[HSE06] monoclinic Ga₂AlP₂Sb [Cm, #8]: calculated band gap = 1.5 eV
[r2SCAN] monoclinic Ba₂GeS₂Se₂ [P2₁/m, #11]: calculated band gap = 2.3 eV
[LDA] cubic ZnPbNa₂F₆ [Fm3̄m, #225]: calculated band gap = 2.8 eV
[HSE06] monoclinic MoHgO₄ [C2/c, #15]: calculated band gap = 3.6 eV
[HSE06] tetragonal PbHgCu₂Se₄ [I4̄2m, #121]: calculated band gap = 0.0 eV
[B3PW91] zinc-blende CdSe, -3% (110) biaxial strain: calculated band gap = 1.7 eV [measured: unstrained CdSe (sphalerite, F-43m): band gap = 1.7 eV (300 K, direct)]
[PBEsol+DMFT] cubic ZnFeMn₂ [F4̄3m, #216]: calculated band gap = 0.0 eV
[rev-vdW-DF2] rhombohedral AlInS₃ [R3m, #160], +2.25% (0001) biaxial strain, out-of-plane dimension fixed: calculated band gap = 1.5 eV
[HSE06] monoclinic CsHSe [P2₁/m, #11]: calculated band gap = 3.7 eV
[HSE06] hexagonal Sc₂SbBi [P6₃/mmc, #194], external pressure of 4 GPa: calculated band gap = 0.0 eV
[HSE06] tetragonal Pt₂BaAs [I4̄2d, #122], external pressure of 0.5 GPa: calculated band gap = 0.0 eV
[r²SCAN+SOC] trigonal Al₂LuSi₂ [P3̄m1, #164], +1.6% (0001) biaxial strain: calculated band gap = 0.0 eV